Calculated properties

* otherwise H-covered Ge(110), band of the wag of PH2 bonded to Ge (one mode per cell) at the reacting site after the step PH3(g) → PH2* + H* (at two bonded surface atoms (bare Ge and bare Ge)), 1.4 nm² cell: rev-vdW-DF2 (remark: not checked against measurements; the product may have lower forms) infrared band strength per cell for out-of-plane polarisation 2.7 km/mol